First-principles data

Ba3 Ni2 O6 (I4/mmm, #139), Cd<sub>Ni</sub>, 1 in 8 by DFT-r2SCAN -> density of states within about 0.4 eV of the Fermi level 0.397 states/eV per atom, spin polarisation near the Fermi level 19.36 %, net spin moment of the cell 10.01 μB, largest spin moment on one atom 1.712 μB
Mn2ZrWO8 (Cmmm), (010) surface, 7.0 Å film by DFT-HSE06 (remark: not the ground state) -> magnetic moment 0.67 μB/atom